AgAlGe2O6 [C2/c] by r²SCAN => static dielectric constant 7.5